Computed values

Ti2W (I4/mmm) by r²SCAN → volume 16.6 Å³/atom
IrPtGe (F-43m) by optB86b-vdW → volume 16.2 Å³/atom